Within DFT-PBEsol, Cs2Hg2Br2I3Cl (space group Pm, no. 6) ([001] axis strained uniaxially by -0.8%) is found to have an electron effective mass of 0.59 m_e.

Within DFT-HSE06, K2CdSnI6 (space group R3, no. 146) (-1% (0001) biaxial strain) is found to have an electron effective mass of 0.34 m_e.

Within DFT-PBEsol, Sc3Y2Ga2N7 (space group R3m, no. 160) (-2.4% (0001) biaxial strain) (remark: doubtful: the gap is so narrow that the bands may be inverted) is found to have an electron effective mass of 0.29 m_e.

Within DFT-r2SCAN, K2HgSiSe4 (space group I-42m, no. 121) (in the K2HgGeSe4 lattice) (remark: doubtful) is found to have an electron effective mass of 0.36 m_e.

Within DFT (LDA), Al2TeO6 (space group P-31m) (-3% biaxial strain in the (11-20) plane) is found to have an electron effective mass of 0.38 m_e.

Within DFT-r2SCAN, Na2SiMoN4 (space group I-4) (+4.5% biaxial strain in the (001) plane, other dimensions held) is found to have an electron effective mass of 1.19 m_e.

GaAsO4 (space group P21/c) was studied in TASK, where its electron effective mass equals 0.33 m_e.

MgLi2PbS4 (space group I-42m) was studied in PBEsol+D3(BJ), where its electron effective mass equals 0.28 m_e.